Calculated properties

C substituting for B in orthorhombic OsB2 in Pmmn (25% C) was studied in PBEsol, where its density of states N(E) averaged over approximately E_F ± 0.4 eV equals 0.201 states/eV per atom.
Ti8C5 in R-3m was studied in PBEsol, where its density of states N(E) averaged over approximately E_F ± 0.4 eV equals 0.494 states/eV per atom.
Within r²SCAN+D3(BJ), iodine-site sulfur in BiTeI in P63mc (1/8 substitution) (remark: doubtful: the moment doesn't fit the electron count, so bands are partly filled on this k-mesh) is found to have a net spin magnetisation per cell of 0.890 μ_B and a maximum spin magnetic moment on a single atom of 0.229 μ_B.
A 2D form of SnBeS2 in Cm (2-layer) was studied in LDA (remark: doubtful), where its ionization energy equals 6.16 eV.